B11 ZrAg (No. 129) by LDA => calculated electronic band gap 0.00 eV
Co, film, in (111) orientation,, about 8 Å thick, with Fe for the outermost Co by AM05 => WF 4.95 eV
diamond cubic Si (Fd-3m), (001) surface, 4.1 Å film, hydrogen-capped by r2SCAN => E<sub>vac</sub> − E<sub>VBM</sub> 5.86 eV
BiInSb<sub>2</sub>Te<sub>6</sub> (No. 8), atomically thin sheet, 1 layer by r²SCAN+rVV10 (remark: doubtful) => E<sub>vac</sub> − E<sub>VBM</sub> 5.10 eV
zinc-blende GaSb (F-43m), neutral Ga vacancy, 32-atom cell by PBEsol+D3(BJ) (remark: doubtful) => net spin magnetization integrated over the cell 0.008 μB, maximum site-projected spin moment 0.000 μB
Ti<sub>3</sub>CN<sub>2</sub> (No. 71), neutral vacant Ti site (site 1 of 2), 30-atom cell, from the pure elements by r2SCAN (remark: doubtful: it includes the strain energy of another functional's geometry) => E<sub>form</sub> 4.59 eV
hexagonal LaCl<sub>3</sub>(0001) surface, 10.8 Å film by LDA => surface energy per unit area 0.53 J m⁻²
ordered YTa<sub>0.5</sub>Nb<sub>0.5</sub>O<sub>4</sub> (No. 1) by PBEsol => unit-cell edge length a 5.146 Å, lattice parameter b 5.178 Å, unit cell dimension c 5.334 Å
SnSb2Te4 (R-3m), sheet, 1 layer by optB88-vdW => conduction band minimum below the vacuum level 4.51 eV
CaSb2 (P21/m), (010) surface, 4.3 Å film by r2SCAN => WF 4.39 eV
Ru<sub>2</sub>Pt(110) surface (No. 12), 7.8 Å film by PBEsol => surface energy per unit area 3.18 J m⁻²
SnPtS<sub>2</sub>Se<sub>2</sub> (No. 6), atomically thin sheet, 3 layers by HSE06 (remark: doubtful) => conduction band minimum below the vacuum level 5.24 eV